Computed values

With PET-OMAD-S (machine-learned potential), we obtain for Cd3HgS2Te2 (space group #160) (remark: without LO-TO splitting) a highest Γ-point phonon frequency of 274 cm⁻¹.
With AM05, we obtain for ZrSiC2 (space group #156) (remark: without LO-TO splitting) a highest Γ-point phonon frequency of 767 cm⁻¹.
Calculations on Sr3Ag2Cu2P4 (space group P-3m1) with hybrid DFT (HSE06) (remark: without LO-TO splitting) yield a highest Γ-point phonon frequency of 314 cm⁻¹.
Calculations on GaAl2Sb3 (space group #119) (at 0.5 GPa) with DFT (r2SCAN) (remark: without LO-TO splitting) yield a highest Γ-point phonon frequency of 344 cm⁻¹.
Calculations on BaSr2ZrAl2O9 (space group #164) (+1% biaxial strain in the (0001) plane) with PET-OMat-S (machine-learned potential) (remark: without LO-TO splitting) yield a highest Γ-point phonon frequency of 732 cm⁻¹.
With DFT (r2SCAN), we obtain for SrTiSb (space group #139) (remark: doubtful: a missing or small moment may come from starting with too little spin, or none; without LO-TO splitting) a highest Γ-point phonon frequency of 221 cm⁻¹.
Calculations on Hf6PtAl2 (space group P-62m) (-3% biaxial strain in the (11-20) plane, other dimensions held) with SevenNet-0 (machine-learned potential) (remark: without LO-TO splitting) yield a highest Γ-point phonon frequency of 255 cm⁻¹.
With hybrid DFT (HSE06), we obtain for Cd3HgS2Se2 (space group #160) (+3% biaxial strain in the (10-10) plane, other dimensions held) (remark: without LO-TO splitting) a highest Γ-point phonon frequency of 265 cm⁻¹.
Calculations on fluorite-type PtSn2 (-2.4% biaxial strain in the (110) plane) with DFT (PBEsol) (remark: without LO-TO splitting) yield a highest Γ-point phonon frequency of 158 cm⁻¹.
Calculations on ordered HgS0.5Te0.5 (space group #31) (at 1.5 GPa) with PET-OMat-S (machine-learned potential) (remark: without LO-TO splitting) yield a highest Γ-point phonon frequency of 244 cm⁻¹.
With PET-OMat-S (machine-learned potential), we obtain for Cu3Te2 (space group #155) (remark: without LO-TO splitting) a highest Γ-point phonon frequency of 194 cm⁻¹.
With DFT (PBEsol), we obtain for K2YBiS4 (space group #10) (remark: without LO-TO splitting) a highest Γ-point phonon frequency of 262 cm⁻¹.